| Crystal | Symmetry | Case | Functional | Result | lab value |
|---|---|---|---|---|---|
| Li2O | Fm-3m | - | HSE06 | formation energy from the elements -1.9 eV atom⁻¹ | formation enthalpy -2.066 eV/atom (cubic, 298.15 K) |
| Ag2Cr3TaS8 | R-3m, no. 166 | - | r2SCAN | bulk modulus B0 86 GPa | - |
| LaRuGe3 | I4mm, no. 107 | - | r2SCAN | formation energy from the elements -0.7 eV atom⁻¹ | - |
| CaLa2Te4 | I-42d, no. 122 | - | r2SCAN+rVV10 | formation energy from the elements -1.9 eV atom⁻¹ | - |
| GaSi3C3N | Pm, no. 6 | - | r2SCANh | mean atomic volume 10 Å^3/atom | - |
| hexagonal La2O3 | P-3m1 | neutral La vacancy, La-rich | r2SCAN | E_f 12.3 eV | - |
| Ca3Cu3Ga8(121) slab | Immm, no. 71 | - | r2SCAN | vacuum work function 3.8 eV | - |
| Sr3Bi2Se6 | C2/m | - | r2SCAN | mean atomic volume 30 Å^3/atom | - |